DFT results

Compound	Space group	Method	Result
cubic BaSr3O4 (barium strontium oxide)	Pm-3m	DFT (r2SCAN)	ρ 5.26 g/cm³; decomposition energy (negative if stable) 43 meV/atom; cohesive energy of the solid 5.23 eV/atom
hexagonal Pd-Tl compound PdTl	P6_3/mmc	DFT (r2SCAN)	V/N 21.7 Å³ per atom